{"compound": "CoSnTeO₆", "space_group": "P-31c", "system": "(10-12) surface plane, top layer 2 O, then O, from the bulk band edges", "method": "r²SCAN+U", "E_vac − E_VBM [eV]": 7.81}